DFT results

[HSE06 + spin-orbit coupling] Rb2SnAs2 (space group Ibam, No. 72), electron transport: highest power factor over relaxation time (300 K) = 18 ×10¹⁰ W/(m K² s), highest power factor over relaxation time (600 K) = 37 ×10¹⁰ W/(m K² s), highest power factor over relaxation time (900 K) = 53 ×10¹⁰ W/(m K² s)